Relaxed structures from a DFT study of interstitial Ar in Zn4SeS3 (P-43m)

They can include metastable forms and reference structures, such as a clean host or a free molecule. Learned potentials proposed many of the starting structures, and made any amorphous part.

A periodic cell (ArS18Se6Zn24), relaxed in r2SCAN with forces of up to 0.12 eV/Å left:
49
Lattice="-5.4591 -5.4591 5.4591 -5.4591 5.4591 5.4591 -5.4591 0 -10.9182" pbc="T T T"
Zn -6.93 1.395 -6.899
S -8.202 -2.71 -5.621
Se -5.383 0.078 -5.551
Se -10.917 -0.011 -5.451
S -8.201 2.723 -5.487
Zn -9.641 -4.162 -4.198
Zn -6.733 -1.254 -4.176
Zn -9.535 1.437 -4.085
S -11.067 -2.718 -2.751
Ar -8.186 -2.727 -2.736
S -2.706 -0.013 -2.719
S -8.188 0.157 -2.734
S -10.931 2.725 -2.743
Zn -12.342 1.399 -1.464
Zn -4.002 -1.393 -1.365
Zn -6.838 1.435 -1.384
Zn -9.504 3.982 -1.404
Zn -9.645 -1.273 -1.276
Se -5.456 -0.007 -0.014
S -8.167 2.721 0.022
Se -10.992 0.082 0.081
S -8.176 -2.714 0.153
Zn -12.324 -1.472 1.401
Zn -6.831 -1.368 1.439
Zn -1.42 -1.418 1.42
Zn -9.444 1.399 1.433
Zn -4.071 1.399 1.357
Zn -6.864 4.028 1.433
Zn -9.494 -4.066 1.458
S -10.898 -2.736 2.736
S -5.459 -2.729 2.723
S -13.648 -0.151 2.725
S -2.757 0 2.685
S -10.764 2.739 2.749
S -5.457 2.693 2.724
S -8.157 0.003 2.766
Zn -6.86 -4.044 4.03
Zn -9.496 -1.413 4.032
Zn -4.086 -1.371 4.01
Zn -4.051 4.025 4.022
Zn -6.842 1.399 4.094
Zn -12.205 1.281 4.191
S -8.193 -2.746 5.421
Se -5.524 5.377 5.384
Se -10.849 -0.078 5.531
S -8.182 2.711 5.486
Zn -6.916 -1.393 6.82
Zn -9.512 1.416 6.882
S -8.209 -0.015 8.175

A periodic cell (ArS18Se6Zn24, charge -2), relaxed in r2SCAN with forces of up to 0.15 eV/Å left:
49
Lattice="-5.4591 -5.4591 5.4591 -5.4591 5.4591 5.4591 -5.4591 0 -10.9182" pbc="T T T"
Zn -6.858 1.391 -6.962
S -7.995 -2.367 -5.693
Se -5.333 0.076 -5.599
S -8.17 2.686 -5.532
Zn -6.661 -1.27 -4.086
Zn -9.465 1.413 -4.1
Zn -8.891 -2.946 -3.538
S -11.098 -2.593 -2.79
S -2.724 -0.094 -2.787
S -8.129 0.055 -2.763
S -10.878 2.727 -2.791
S -5.258 2.543 -2.706
S -13.697 0.037 -2.638
Zn -7.38 -3.798 -1.932
Zn -9.428 -1.465 -1.415
Zn -4.021 -1.446 -1.398
Zn -12.232 1.441 -1.418
Zn -6.828 1.421 -1.378
Zn -9.457 3.929 -1.384
Se -0.331 -0.085 -0.12
Se -10.847 -0.056 -0.018
Se -5.447 -0.052 -0.011
S -8.111 -2.694 0.087
S -8.185 2.573 0.114
Ar -13.945 0.273 0.653
Zn -9.372 -4.123 1.339
Zn -4.076 1.399 1.334
Zn -6.802 4.037 1.319
Zn -12.12 -1.647 1.414
Zn -6.831 -1.389 1.463
Zn -9.514 1.303 1.475
S -2.765 0.033 2.653
S -10.838 2.75 2.696
S -5.485 2.654 2.693
S -5.479 -2.718 2.79
S -8.186 -0.051 2.802
S -13.037 -0.646 3.27
Zn -6.992 -4.052 4.001
Zn -4.117 -1.288 3.997
Zn -9.619 -1.354 4.135
Zn -6.897 1.406 4.077
Zn -4.237 4.054 4.061
S -8.244 -2.695 5.444
Se -5.491 0.029 5.479
Se -10.94 0.092 5.494
S -8.258 2.645 5.5
Zn -7.009 -1.305 6.846
Zn -6.942 4.003 6.838
Zn -9.582 1.339 6.935

A periodic cell (ArS18Se6Zn24, charge -1, atomic moments summing to 0.6 μB), relaxed in r2SCAN with forces of up to 0.11 eV/Å left:
49
Lattice="-5.4591 -5.4591 5.4591 -5.4591 5.4591 5.4591 -5.4591 0 -10.9182" pbc="T T T"
Zn -6.863 1.387 -6.916
S -7.972 -2.399 -5.602
Se -5.411 0.08 -5.494
S -8.171 2.702 -5.513
Se -10.922 0.025 -5.446
Zn -9.473 1.429 -4.098
Zn -6.737 -1.276 -4.002
Zn -8.74 -3.29 -3.371
S -10.956 -2.718 -2.765
S -2.785 -0.015 -2.832
S -10.861 2.767 -2.786
S -13.637 -0.033 -2.728
S -8.164 0.07 -2.73
S -5.386 2.674 -2.699
Zn -12.222 1.472 -1.452
Zn -9.482 -1.407 -1.434
Zn -3.977 -1.41 -1.399
Zn -6.841 1.411 -1.378
Zn -6.81 -3.976 -1.347
Zn -9.516 4.018 -1.332
Se -10.874 -0.027 -0.011
Se -5.441 -0.042 -0.036
S -8.198 2.654 0.039
S -8.142 -2.662 0.051
Ar -14.055 0.276 0.29
Zn -9.478 -4.025 1.349
Zn -4.043 1.371 1.314
Zn -6.806 -1.38 1.447
Zn -9.51 1.345 1.421
Zn -6.886 4.031 1.376
Zn -12.238 -1.479 1.465
S -5.514 2.605 2.624
S -2.757 0.02 2.681
S -10.836 2.742 2.735
S -5.45 -2.736 2.766
S -8.186 -0.028 2.751
S -13.44 -0.18 3.028
Zn -6.968 -4.046 3.983
Zn -4.079 -1.329 4.044
Zn -4.23 3.965 3.969
Zn -9.537 -1.379 4.085
Zn -6.887 1.386 4.077
Se -5.886 5.222 5.212
S -8.202 -2.707 5.436
Se -10.913 -0.017 5.511
S -8.269 2.62 5.483
Zn -6.867 -1.392 6.838
Zn -9.541 1.328 6.922
Zn -6.959 3.989 6.863

A periodic cell (ArS18Se6Zn24, charge +3, atomic moments summing to 0.7 μB), relaxed in r2SCAN with forces of up to 0.13 eV/Å left:
49
Lattice="-5.4591 -5.4591 5.4591 -5.4591 5.4591 5.4591 -5.4591 0 -10.9182" pbc="T T T"
Zn -6.899 -1.431 -9.366
Zn -6.958 1.393 -6.893
S -8.344 -2.826 -5.506
Se -5.521 -0.027 -5.517
S -8.258 2.668 -5.435
Zn -7.358 -1.086 -4.484
Zn -9.669 -4.123 -4.067
Zn -9.652 1.402 -4.089
S -2.528 0.382 -3.073
S -3.717 -1.205 -2.88
S -11.036 -2.791 -2.778
S -8.313 -0.015 -2.762
S -5.514 2.715 -2.756
S -11.011 2.632 -2.681
Zn -6.845 1.289 -1.558
Zn -9.699 -1.424 -1.532
Zn -12.423 1.338 -1.404
Zn -9.644 3.934 -1.426
Zn -7.4 -4.509 -1.018
Zn -3.922 -1.453 -0.659
S -8.259 -2.627 -0.113
S -8.157 2.64 -0.138
Se -11.022 -0.071 -0.016
Se -5.573 -0.007 0.069
Zn -9.171 0.965 0.978
Zn -9.73 -3.831 1.16
Zn -6.707 3.811 1.237
Zn -12.416 -1.454 1.401
Zn -6.918 -1.482 1.455
Zn -4.123 1.38 1.482
Ar -11.412 2.329 2.566
S -5.55 -2.796 2.743
S -13.815 -0.115 2.708
S -8.235 -0.05 2.752
S -2.832 -0.044 2.763
S -5.543 2.673 2.799
Zn -9.572 -1.468 4.023
Zn -4.186 -1.437 4.04
Zn -6.903 1.325 4.097
Zn -4.13 3.991 4.128
Zn -6.844 -3.976 4.26
Se -10.938 -0.023 5.423
S -8.325 -2.753 5.493
Se -5.538 -0.076 5.477
Se -5.589 5.353 5.486
S -8.129 2.491 5.725
Zn -6.964 -1.425 6.865
Zn -9.601 1.259 7.03
S -8.272 -0.121 8.269

A periodic cell (ArS18Se6Zn24, charge +2), relaxed in r2SCAN:
49
Lattice="-5.4591 -5.4591 5.4591 -5.4591 5.4591 5.4591 -5.4591 0 -10.9182" pbc="T T T"
Zn -6.846 1.339 -6.898
Zn -9.706 3.698 -6.516
Se -5.442 0.011 -5.485
S -8.29 -2.509 -5.415
S -8.17 2.525 -5.371
Zn -11.925 -1.814 -4.381
Zn -9.428 -4.132 -4.17
Zn -6.882 -1.253 -4.041
Zn -9.597 1.303 -3.979
S -10.812 -2.875 -2.75
S -5.508 -2.661 -2.79
S -2.73 0.004 -2.828
S -10.863 2.912 -2.846
S -8.235 0.011 -2.664
S -5.421 2.632 -2.654
Zn -6.909 -4.051 -1.562
Zn -4.08 -1.306 -1.509
Zn -9.399 -1.542 -1.447
S -12.38 -0.163 -1.377
Zn -6.878 1.372 -1.354
Zn -12.3 2.034 -1.39
Zn -9.467 4.154 -1.432
S -8.122 -2.797 -0.016
Se -5.461 -0.012 -0.011
S -8.194 2.769 -0.047
Se -10.788 -0.3 0.144
Zn -1.426 -1.279 1.299
Zn -4.076 1.411 1.346
Zn -9.561 1.56 1.348
Zn -9.528 -4.045 1.354
Zn -6.935 -1.328 1.355
Zn -6.851 4.077 1.364
Zn -12.337 -1.616 1.519
S -13.608 -0.036 2.612
S -8.297 0.044 2.627
S -5.512 -2.631 2.699
S -2.743 0.041 2.663
S -5.463 2.716 2.702
Zn -6.893 -4.077 3.912
Zn -9.506 -1.383 4.014
Zn -4.112 -1.253 3.996
Zn -6.963 1.397 3.952
Se -11.022 0.007 5.295
S -8.198 2.821 5.348
S -8.179 -2.768 5.379
Se -5.565 0.06 5.433
Zn -10.037 1.923 6.309
Ar -8.738 -0.117 7.469
Se -10.896 0.052 10.785

A periodic cell (ArS18Se6Zn24, charge +2), relaxed in r2SCAN with forces of up to 0.13 eV/Å left:
49
Lattice="-5.4591 -5.4591 5.4591 -5.4591 5.4591 5.4591 -5.4591 0 -10.9182" pbc="T T T"
Zn -6.855 1.47 -6.946
Se -5.466 0.02 -5.579
S -8.214 2.742 -5.506
S -8.378 -2.637 -5.44
Zn -9.177 1.042 -4.255
Zn -6.743 -1.5 -4.211
Zn -9.675 -4.018 -4.069
Ar -10.772 3.431 -3.378
S -7.965 -0.11 -2.775
S -2.761 0.052 -2.82
S -10.952 -2.641 -2.748
Zn -9.333 -1.521 -1.52
Zn -4.104 -1.363 -1.538
S -10.744 1.42 -1.5
Zn -6.745 1.461 -1.518
Zn -12.939 1.386 -1.433
Zn -9.104 4.353 -1.102
S -8.083 -2.782 -0.071
Se -5.421 0.053 -0.093
S -8.018 2.728 -0.007
Se -10.596 -0.136 0.061
Zn -1.978 -0.837 0.865
Zn -9.52 -4.019 1.296
Zn -12.394 -1.378 1.334
Zn -6.838 -1.33 1.279
Zn -4.135 1.51 1.344
Zn -6.804 4.148 1.395
Zn -9.303 1.429 1.451
S -10.886 -2.634 2.588
S -5.473 -2.641 2.622
S -13.639 0.083 2.623
S -10.841 2.698 2.596
S -8.084 -0.013 2.745
S -2.832 0.104 2.722
S -5.52 2.753 2.706
Zn -6.933 -3.902 3.881
Zn -12.223 1.424 3.946
Zn -9.491 -1.372 4.003
Zn -4.204 -1.316 4.011
Zn -6.864 1.467 4.049
Zn -4.193 4.029 4.055
Se -5.549 -5.288 5.281
S -8.205 -2.692 5.415
Se -10.917 0.006 5.359
S -8.275 2.761 5.378
Se -5.515 0.085 5.493
Zn -6.905 -1.361 6.829
Zn -9.622 1.442 6.773
S -8.401 -0.077 8.089

A periodic cell (ArS18Se6Zn24, charge +1, atomic moments summing to 0.7 μB), relaxed in r2SCAN:
49
Lattice="-5.4591 -5.4591 5.4591 -5.4591 5.4591 5.4591 -5.4591 0 -10.9182" pbc="T T T"
Zn -6.86 -1.351 -9.507
Zn -6.958 1.343 -6.877
Zn -9.526 -1.332 -6.787
S -8.427 2.674 -5.633
S -8.225 -2.745 -5.464
Se -5.535 -0.124 -5.539
Zn -9.537 -4.055 -4.05
Zn -6.924 -1.463 -4.039
Zn -9.587 1.37 -4.041
Zn -12.271 -1.426 -3.94
S -6.015 1.938 -3.474
S -10.956 -2.812 -2.665
S -5.45 -2.722 -2.73
S -8.377 -0.167 -2.744
S -2.722 -0.015 -2.723
S -13.611 0.056 -2.706
S -10.937 2.745 -2.734
Zn -7.005 1.199 -1.473
Zn -9.471 4.024 -1.475
Zn -6.818 -4.038 -1.38
Zn -4.073 -1.39 -1.388
Zn -12.29 1.427 -1.362
Zn -9.618 -1.493 -1.329
S -8.14 2.727 -0.073
S -8.174 -2.727 0.029
Se -10.932 -0.011 0.038
Se -5.483 0.024 -0.039
Zn -12.587 -1.436 1.101
Zn -9.408 -4.208 1.278
Zn -6.843 -1.355 1.427
Zn -4.107 1.419 1.379
Zn -9.491 1.45 1.398
Zn -6.852 4.083 1.352
S -13.63 -0.003 2.702
S -2.802 -0.007 2.696
S -5.443 2.81 2.655
S -5.493 -2.617 2.828
S -8.025 0.192 2.756
Ar -10.68 -1.306 3.158
Zn -6.876 -4.017 4.056
Zn -6.731 1.582 4.091
Zn -8.849 -0.675 4.74
Se -5.49 -5.417 5.459
S -8.166 -2.693 5.518
Se -5.533 0.01 5.493
S -8.172 2.788 5.478
Se -10.868 0.248 5.714
Zn -9.442 1.623 7.057
Zn -9.599 -1.282 9.429

A periodic cell (ArS18Se6Zn24, charge +1, atomic moments summing to 0.7 μB), relaxed in r2SCAN with forces of up to 0.17 eV/Å left:
49
Lattice="-5.4591 -5.4591 5.4591 -5.4591 5.4591 5.4591 -5.4591 0 -10.9182" pbc="T T T"
Zn -6.874 1.389 -6.958
Zn -9.366 -1.374 -6.716
Se -5.568 -0.096 -5.528
S -8.204 2.646 -5.536
S -8.143 -2.799 -5.404
Zn -9.61 -4.105 -4.14
Zn -9.494 1.372 -4.053
Zn -6.884 -1.478 -3.985
Zn -4.218 1.269 -3.948
S -11.063 -2.74 -2.926
S -10.958 2.66 -2.761
S -8.194 -0.057 -2.683
S -2.742 -0.008 -2.746
S -5.519 2.714 -2.746
Zn -9.686 -1.47 -1.553
Zn -9.578 3.991 -1.458
Zn -4.079 -1.371 -1.381
Zn -12.327 1.346 -1.411
Zn -6.913 1.412 -1.366
S -8.964 -3.45 -0.537
Se -10.89 -0.048 -0.036
Se -5.304 0.247 0.022
S -8.231 2.747 -0.015
Ar -6.646 -2.437 0.213
Zn -12.307 -1.509 1.246
Zn -9.53 1.405 1.349
Zn -3.92 1.577 1.439
Zn -6.871 4.045 1.372
Zn -6.222 -0.74 2.041
S -13.758 -0.215 2.497
S -2.743 -0.012 2.7
S -10.933 2.663 2.739
S -5.477 2.75 2.726
S -8.204 0.064 2.763
S -5.322 -2.686 2.918
Zn -12.392 1.046 3.777
Zn -6.877 -4.038 4.05
Zn -9.555 -1.419 4.018
Zn -6.895 1.504 4.116
Zn -4.067 4.044 4.06
S -8.16 -2.644 5.387
Se -10.949 -0.025 5.423
Se -5.44 0.054 5.416
Se -5.526 5.411 5.4
S -8.253 2.759 5.49
Zn -6.904 -1.286 6.765
Zn -9.55 1.407 6.88
Zn -6.87 4.042 6.865
S -8.233 -0.005 8.176

A periodic cell (ArS18Se6Zn24), relaxed in r2SCAN with forces of up to 0.20 eV/Å left:
49
Lattice="-5.4591 -5.4591 5.4591 -5.4591 5.4591 5.4591 -5.4591 0 -10.9182" pbc="T T T"
Zn -6.875 1.406 -6.943
Zn -9.501 4.045 -6.849
S -8.205 -2.85 -5.599
Se -5.488 -0.066 -5.585
S -8.213 2.663 -5.476
Zn -6.816 -1.587 -4.242
Zn -9.539 -4.082 -4.095
Zn -4.153 1.376 -4.139
Zn -9.375 1.222 -4.044
Ar -12.269 3.087 -3.22
S -10.917 -2.748 -2.784
S -8.009 -0.275 -2.815
S -2.798 0.056 -2.756
S -13.618 -0.019 -2.726
S -5.504 2.606 -2.677
S -10.071 1.941 -2.025
Zn -4.273 -1.392 -1.659
Zn -9.466 -1.462 -1.451
Zn -6.987 1.315 -1.391
Zn -9.397 3.975 -1.329
Zn -12.146 1.132 -1.234
Se -0.067 0.016 -0.063
S -8.181 -2.819 -0.034
Se -5.484 -0.033 -0.039
Se -10.858 -0.308 0.173
S -8.03 2.728 0.181
Zn -2.222 -0.742 0.66
Zn -6.873 -1.452 1.335
Zn -9.438 1.292 1.344
Zn -4.252 1.565 1.329
Zn -12.382 -1.567 1.484
Zn -6.838 4.146 1.488
S -10.95 2.573 2.578
S -5.441 -2.741 2.651
S -13.688 -0.059 2.695
S -8.152 -0.087 2.728
S -2.951 0.191 2.662
S -5.503 2.796 2.788
Zn -6.868 -3.99 3.973
Zn -9.56 -1.438 4.011
Zn -4.105 -1.398 4.014
Zn -12.33 1.33 4.005
Zn -6.876 1.386 4.033
S -8.422 2.734 5.171
S -8.214 -2.727 5.424
Se -10.915 -0.029 5.436
Se -5.474 0.004 5.463
Zn -6.873 -1.42 6.835
Zn -9.507 1.369 6.809

A periodic cell (ArS18Se6Zn24), relaxed in r2SCAN with forces of up to 0.21 eV/Å left:
49
Lattice="-5.4591 -5.4591 5.4591 -5.4591 5.4591 5.4591 -5.4591 0 -10.9182" pbc="T T T"
S -7.449 -0.781 -7.389
Zn -9.461 -1.539 -6.741
Zn -6.778 1.311 -6.732
S -8.193 2.719 -5.511
S -8.233 -2.937 -5.255
Se -5.298 0.033 -5.243
Zn -9.44 1.288 -4.168
Zn -6.827 -1.472 -4.09
Zn -9.608 -4.174 -3.928
Zn -12.115 3.826 -3.936
S -8.215 -0.107 -2.804
S -11.018 -2.756 -2.714
S -13.644 0.055 -2.721
S -10.696 2.502 -2.688
S -2.723 0.091 -2.616
Zn -7.049 1.429 -1.548
Zn -6.909 -4.026 -1.383
Zn -9.577 -1.414 -1.416
Zn -4.07 -1.361 -1.376
Zn -12.309 1.425 -1.341
Zn -9.576 4.057 -1.34
Se -5.645 0.07 -0.163
S -8.2 -2.677 0.019
Se -10.925 -0.019 0.024
S -8.184 2.769 0.011
Zn -4.71 2.149 0.691
Zn -12.392 -1.377 1.379
Zn -6.86 -1.341 1.402
Ar -3.012 0.547 1.37
Zn -9.553 1.465 1.35
Zn -6.973 4.186 1.435
Zn -9.46 -3.952 1.517
S -8.183 0.117 2.641
S -10.987 -2.662 2.732
S -5.442 -2.679 2.721
S -5.524 2.84 2.705
S -13.673 -0.042 2.812
S -10.901 2.72 2.776
Zn -9.625 -1.153 3.882
Zn -6.876 1.429 4.044
Zn -6.826 -3.965 4.107
S -8.234 -2.408 5.237
Se -5.46 -0.017 5.382
Se -10.961 0.064 5.49
S -8.162 2.763 5.484
Se -5.495 5.414 5.49
Zn -6.877 -1.333 6.862
Zn -9.506 1.444 6.863
Zn -9.503 -1.347 9.504

A periodic cell (ArS18Se6Zn24, charge -2), relaxed in r2SCAN:
49
Lattice="-5.4591 -5.4591 5.4591 -5.4591 5.4591 5.4591 -5.4591 0 -10.9182" pbc="T T T"
S -8.148 -0.028 -8.167
Zn -6.739 1.356 -6.925
Zn -9.389 -1.446 -6.791
Se -5.602 -0.244 -5.471
S -8.168 2.616 -5.542
S -8.185 -2.846 -5.351
Se -10.879 5.277 -5.4
Zn -4.152 1.167 -4.155
Zn -9.537 1.372 -4.116
Zn -9.564 -4.156 -3.983
Zn -6.988 -1.476 -3.969
Zn -12.312 3.996 -3.969
S -10.954 -2.771 -2.823
S -13.547 -0.158 -2.795
S -8.196 0.065 -2.789
S -5.411 2.669 -2.797
S -2.725 -0.094 -2.7
S -10.931 2.624 -2.708
S -5.567 -2.691 -2.615
Zn -14.906 -1.441 -1.428
Zn -12.404 1.329 -1.401
Zn -6.795 1.354 -1.426
Zn -9.516 4.008 -1.427
Zn -4.043 -1.464 -1.34
Zn -8.9 -1.076 -0.82
S -8.792 -3.346 -0.625
Se -11.012 -0.015 -0.019
Se -5.265 0.072 0.046
S -8.194 2.709 0.012
Zn -7.568 -0.152 0.805
Zn -12.299 -1.543 1.297
Zn -3.895 1.448 1.394
Zn -9.748 1.497 1.389
Zn -6.87 4.024 1.408
Ar -7.613 -2.475 1.998
S -13.624 -0.225 2.614
S -5.395 2.72 2.693
S -8.386 0.367 2.946
S -5.007 -3.049 3
Zn -9.549 -1.387 4.027
Zn -12.374 1.247 4.01
Zn -6.697 -4.189 4.091
Zn -6.776 1.493 4.107
S -8.127 -2.746 5.331
Se -5.434 -0.032 5.39
Se -10.936 -0.036 5.482
S -8.15 2.718 5.529
Zn -6.785 -1.521 6.763
Zn -9.407 1.274 6.854

A periodic cell (ArS18Se6Zn24, charge -2), relaxed in r2SCAN with forces of up to 0.12 eV/Å left:
49
Lattice="-5.4591 -5.4591 5.4591 -5.4591 5.4591 5.4591 -5.4591 0 -10.9182" pbc="T T T"
Zn -6.856 -1.397 -9.352
Zn -6.903 1.436 -6.888
S -8.27 -2.764 -5.581
Se -5.509 0.063 -5.553
Se -10.894 -0.11 -5.459
S -8.265 2.676 -5.432
Zn -9.469 -4.096 -4.158
Zn -9.638 1.397 -4.046
Zn -6.333 -1.043 -3.464
S -2.574 0.387 -2.905
S -10.953 -2.811 -2.836
S -8.311 0.067 -2.734
S -5.507 2.741 -2.729
S -10.948 2.658 -2.61
Zn -4.728 -0.109 -2.113
Zn -9.549 -1.471 -1.584
Zn -12.434 1.316 -1.377
Zn -6.957 1.369 -1.334
Zn -9.612 3.975 -1.313
S -8.151 -2.663 -0.159
Se -10.98 -0.228 -0.151
Se -0.1 -0.03 0.041
S -8.259 2.714 0.089
Se -5.48 0.115 0.196
Zn -9.557 -3.91 1.184
Zn -9.664 1.214 1.289
Zn -12.404 -1.411 1.406
Zn -6.891 -1.431 1.372
Zn -6.915 4.12 1.414
Zn -4.112 1.507 1.525
S -11.598 2.148 2.096
S -5.482 -2.705 2.709
S -13.825 -0.165 2.74
S -8.225 -0.049 2.712
S -2.781 0.05 2.753
S -5.594 2.752 2.827
Ar -9.026 3.016 3.393
Zn -4.047 -1.454 4.012
Zn -9.568 -1.396 4.04
Zn -12.404 1.284 3.984
Zn -6.825 -3.954 4.133
Zn -6.888 1.315 4.202
Zn -4.165 3.998 4.163
Se -10.943 0.005 5.447
S -8.256 -2.704 5.489
S -7.921 2.414 5.953
Zn -6.895 -1.403 6.873
Zn -9.556 1.301 6.987
S -8.277 -0.178 8.276

A periodic cell (ArS18Se6Zn24, charge +2), relaxed in r2SCAN with forces of up to 0.10 eV/Å left:
49
Lattice="-5.4591 -5.4591 5.4591 -5.4591 5.4591 5.4591 -5.4591 0 -10.9182" pbc="T T T"
Zn -6.95 1.47 -6.902
S -8.284 -2.742 -5.59
Se -5.553 0.087 -5.49
S -8.29 2.747 -5.47
Se -10.905 0.069 -5.346
Zn -6.78 -1.607 -4.251
Zn -9.658 -3.963 -4.158
Zn -9.153 1.214 -4.009
Ar -11.855 2.603 -3.129
S -11.002 -2.73 -2.777
S -8.015 -0.298 -2.781
S -2.794 0.009 -2.809
S -5.489 2.677 -2.743
Zn -4.119 -1.459 -1.599
S -9.494 2.497 -1.614
Zn -9.509 4.715 -1.586
Zn -6.811 -3.983 -1.467
Zn -9.523 -1.505 -1.476
Zn -6.657 1.113 -1.527
Zn -12.769 0.899 -1.057
S -8.181 -2.758 -0.053
S -8.087 2.345 -0.088
Se -10.925 -0.155 -0.038
Se -5.369 -0.142 -0.005
Se -0.091 -0.045 -0.023
Zn -2.077 -0.947 0.884
Zn -9.536 -4.009 1.343
Zn -4.163 1.464 1.345
Zn -12.341 -1.492 1.402
Zn -6.879 -1.445 1.362
Zn -9.504 1.174 1.412
Zn -6.909 4.146 1.351
S -13.551 0.222 2.494
S -10.858 2.632 2.56
S -5.655 2.675 2.632
S -5.502 -2.752 2.708
S -2.878 0.084 2.734
S -8.173 -0.118 2.755
Zn -6.902 -4.067 3.999
Zn -9.556 -1.466 4.045
Zn -4.206 -1.352 4.026
Zn -4.272 3.929 3.998
Zn -6.893 1.323 4.074
S -8.359 2.659 5.308
S -8.22 -2.76 5.429
Se -10.986 -0.035 5.365
Zn -6.917 -1.404 6.813
Zn -9.638 1.365 6.819
S -8.375 -0.136 8.146

A periodic cell (ArS18Se6Zn24, charge -1, atomic moments summing to 0.6 μB), relaxed in r2SCAN with forces of up to 0.10 eV/Å left:
49
Lattice="-5.4591 -5.4591 5.4591 -5.4591 5.4591 5.4591 -5.4591 0 -10.9182" pbc="T T T"
Zn -6.876 1.409 -6.915
S -8.171 -2.834 -5.588
Se -5.474 -0.064 -5.573
Se -10.901 5.427 -5.465
S -8.179 2.685 -5.442
Zn -6.795 -1.579 -4.219
Zn -9.506 -4.089 -4.111
Zn -9.392 1.238 -4.083
Zn -4.142 1.373 -4.141
Ar -12.356 3.202 -3.257
S -10.905 -2.759 -2.778
S -8.034 -0.262 -2.833
S -2.788 0.041 -2.801
S -13.617 -0.019 -2.732
S -5.497 2.602 -2.675
S -10.112 1.99 -2.089
Zn -4.195 -1.39 -1.58
Zn -9.472 -1.459 -1.454
Zn -14.942 -1.41 -1.378
Zn -7.012 1.302 -1.404
Zn -12.159 1.173 -1.296
Zn -9.396 3.986 -1.336
S -8.185 -2.818 -0.043
Se -5.546 -0.052 -0.04
Se -10.87 -0.272 0.144
S -8.055 2.711 0.164
Zn -2.418 -0.55 0.492
Zn -4.212 1.51 1.304
Zn -6.864 -1.503 1.36
Zn -9.459 1.291 1.356
Zn -12.354 -1.538 1.502
Zn -6.834 4.105 1.482
S -10.93 2.597 2.609
S -5.445 -2.782 2.695
S -8.163 -0.117 2.692
S -13.656 -0.044 2.719
S -2.976 0.24 2.784
S -5.482 2.775 2.774
Zn -9.549 -1.436 4.017
Zn -4.092 -1.395 4.021
Zn -12.302 1.34 4.02
Zn -6.872 1.345 3.999
Zn -6.872 -4.091 4.059
S -8.411 2.599 5.157
S -8.2 -2.693 5.431
Se -10.929 -0.056 5.437
Se -5.478 -0.012 5.462
Zn -9.512 1.359 6.795
Zn -6.864 -1.411 6.852

A periodic cell (ArS18Se6Zn24, charge +3, atomic moments summing to 0.7 μB), relaxed in r2SCAN with forces of up to 0.26 eV/Å left:
49
Lattice="-5.4591 -5.4591 5.4591 -5.4591 5.4591 5.4591 -5.4591 0 -10.9182" pbc="T T T"
S -8.094 0.013 -8.219
Zn -9.457 -1.276 -6.853
Zn -6.771 1.341 -6.891
S -8.064 -2.566 -5.458
Se -5.311 0.055 -5.455
S -8.147 2.608 -5.454
Se -10.87 0.024 -5.416
Zn -9.601 -3.365 -4.078
Zn -12.332 -1.273 -4.029
Zn -6.741 -1.269 -3.993
Zn -9.471 1.336 -3.989
Zn -12.433 3.838 -3.895
S -5.33 -2.64 -2.722
S -8.105 0.033 -2.668
S -2.567 0.007 -2.654
S -10.958 2.563 -2.653
S -5.318 2.642 -2.666
S -10.968 -2.501 -2.565
S -13.679 -0.005 -2.622
Zn -3.933 -1.347 -1.359
Zn -9.43 -1.252 -1.29
Zn -12.373 1.293 -1.265
Zn -6.772 1.382 -1.34
Zn -9.832 3.617 -1.017
Zn -6.348 -3.543 -0.929
Se -5.385 -0.029 0.015
S -8.136 -2.64 0.092
S -8.105 2.676 0.08
Se -10.886 0.045 0.151
Zn -11.886 -1.868 1.081
S -15.263 -0.138 1.317
Zn -3.987 1.359 1.352
Zn -6.788 4.068 1.429
Zn -9.331 -4.102 1.474
Zn -6.782 -1.312 1.492
Zn -9.402 1.373 1.54
S -5.428 2.63 2.673
S -5.363 -2.656 2.781
S -8.115 -0.001 2.823
Ar -13.058 -0.166 3.167
Zn -3.919 3.804 3.908
Zn -6.86 -3.828 4.034
Zn -9.45 -1.378 4.089
Zn -6.797 1.402 4.11
Se -5.703 5.145 5.151
S -8.137 -2.677 5.528
Se -10.819 0.008 5.537
S -8.194 2.657 5.494
Zn -9.492 1.392 6.972

A periodic cell (ArS18Se6Zn24, charge +3, atomic moments summing to 0.7 μB), relaxed in r2SCAN with forces of up to 0.12 eV/Å left:
49
Lattice="-5.4591 -5.4591 5.4591 -5.4591 5.4591 5.4591 -5.4591 0 -10.9182" pbc="T T T"
S -8.02 -0.084 -8.271
Zn -9.407 -1.383 -6.957
Zn -6.801 1.366 -6.922
S -8.159 -2.781 -5.582
Se -10.822 -0.097 -5.5
S -8.11 2.658 -5.503
Se -5.439 -0.035 -5.437
Zn -9.524 -4.047 -4.212
Zn -6.889 -1.528 -4.166
Zn -9.455 1.351 -4.167
Zn -12.223 -1.406 -4.056
S -10.892 2.643 -2.851
S -10.859 -2.79 -2.787
S -13.578 -0.05 -2.771
S -8.141 -0.077 -2.845
S -2.923 0.707 -2.565
Zn -6.395 0.987 -1.914
Zn -9.906 4.373 -1.836
Zn -9.475 -1.44 -1.514
Zn -12.294 1.384 -1.474
Zn -14.819 -1.47 -1.433
Zn -7.029 -4.196 -1.347
Zn -4.193 -1.827 -1.31
Ar -8.202 2.431 -0.319
Se -10.897 -0.057 -0.123
Se -5.328 -0.07 -0.099
S -8.167 -2.692 -0.05
Zn -9.747 -3.729 1.189
Zn -12.396 -1.364 1.273
Zn -6.788 -1.422 1.316
Zn -3.812 1.267 1.28
Zn -6.131 4.037 1.649
Zn -9.889 0.928 1.736
S -8.323 4.336 2.138
S -5.318 -2.683 2.599
S -13.691 0.003 2.617
S -10.996 -2.556 2.712
S -8.105 -0.059 2.681
S -11.091 2.547 2.741
S -5.158 2.443 2.772
Zn -6.745 1.275 4.038
Zn -6.551 -3.846 4.117
Zn -9.414 -1.429 4.074
S -8.081 -2.709 5.44
Se -10.868 -0.01 5.422
S -8.078 2.599 5.387
Zn -6.794 3.997 6.724
Zn -9.4 1.353 6.845
Se -10.859 -0.08 10.776
